DFT results

[HSE06] monoclinic In6GaTe4Se3 in Cm, monoclinic: density of states within about 0.4 eV of the Fermi level = 0.305 states/eV per atom
[WC] (10-10)-oriented trigonal ordered Ba0.5Sr0.5 surface in P-3m1, trigonal, 11.0-Å-thick slab (remark: doubtful: it includes the strain energy of another functional's geometry): surface energy = 0.36 J/m²
[HSE12] (100)-oriented tetragonal Cs2IrCl4Br2 surface in I4/mmm, tetragonal, 14.8-Å-thick slab: largest spin moment on one atom = 0.702 μB
[AM05] trigonal Pd2P in P31m, trigonal, neutral vacancy on the Pd sublattice (4-fold site), 27-atom cell, P-rich growth conditions (remark: doubtful: it includes the strain energy of another functional's geometry): formation energy = 0.42 eV
[PET-OMat-S (machine-learned potential)] CsLuTe2 in P63/mmc: bulk modulus = 27 GPa
[PBEsol] orthorhombic Cs4Ag2PBi in Amm2, orthorhombic, neutral interstitial Bi, 32-atom cell, chemical potentials of the pure elements (remark: doubtful): formation energy = 1.15 eV
[HISS] (110)-oriented tetragonal V3Au2 surface in I4/mmm, tetragonal, 4.3-Å-thick slab: calculated band gap = 0.00 eV
[PBEsol] (11-20)-oriented trigonal Co2NiAl3 surface in P3m1, trigonal, 5.4-Å-thick slab: net magnetic moment = 0.49 μB per atom
[r2SCAN+SOC] (001)-oriented tetragonal Ag8In surface in I4/mmm, tetragonal, 4.1-Å-thick slab: calculated band gap = 0.00 eV
[r2SCAN] tetragonal SnSi2As4 in P-42m, tetragonal, Al on the Sn site, 1-in-4 replacement: substitution energy = -0.42 eV
[GW (G₀W₀@r2SCAN)] rhombohedral LiSc2BiO6 in R3, rhombohedral, Sb on the Bi site, Sb doping level: 25%: calculated widest gap near the Fermi level = 4.305 eV, calculated gap between filled and empty levels = 4.305 eV
[r2SCAN] monoclinic TiNbO4 in Cm, monoclinic, neutral vacancy on the Nb sublattice (site 2 of 3), 36 atoms/cell: mean outward shift of the defect site's first shell of neighbours = 0.139 Å, largest shift of a host atom = 0.262 Å
[HSE06+D3(BJ)] hexagonal YHBrI in P6_3mc, hexagonal, Se on the Br site, 1-in-8 replacement: calculated gap between filled and empty levels = 0.432 eV
[PBEsol] orthorhombic ordered Sn0.5Ge0.5N in Ima2, orthorhombic, Al on the Sn site, 1-in-8 replacement (remark: doubtful): net spin moment of the cell = 0.185 μB, largest spin moment on one atom = 0.010 μB
[r2SCAN] Sc3AuAl2, (110)-cut slab, thickness ≈ 10 Å: density of states within about 0.2 eV of the Fermi level = 0.754 states/eV per atom
[r2SCAN] Cs2TaClBr5 in I4mm, V substituting for Ta, 1 in 4: lattice constant a = 7.709 Å, lattice constant c = 10.68 Å, mean distance from the doped site to its 6 nearest neighbours = 2.578 Å, change in volume per atom = 1.071 %
[r2SCAN] (100)-oriented tetragonal BaCdBiF surface in P4/nmm, tetragonal, 4.6-Å-thick slab: electron affinity = 2.79 eV
[HSE06] orthorhombic K8Au4P2BiSb in Imm2, orthorhombic: formation energy = -0.51 eV per atom
[PBEsol] rhombohedral Ge2Si5C5Sn2 in R3m, rhombohedral, neutral Cu interstitial, 42 atoms/cell: density of states within about 0.4 eV of the Fermi level = 0.138 states/eV per atom
[PBEsol] trigonal RbMgCrF6 in P312, trigonal (remark: without LO-TO splitting): highest zone-center phonon frequency = 541 cm⁻¹
[r2SCAN+D3(BJ)-ATM] triclinic MgZn3Ga2P2N8 in P1, triclinic: mean electronic relative permittivity = 4.875, long-wavelength refractive index (mean over directions) = 2.208
[HSE06] (100)-oriented tetragonal HfIr2In surface in I4/mmm, tetragonal, 6.4-Å-thick slab: work function = 4.24 eV
[MS1] Y5Ru2Au in Fmmm: density of states within about 0.4 eV of the Fermi level = 0.765 states/eV per atom
[LDA] (001)-oriented tetragonal CaMg4Pd2 surface in P4_2/mnm, tetragonal, 11.0-Å-thick slab (remark: doubtful: it includes the strain energy of another functional's geometry): surface energy = 1.02 J/m²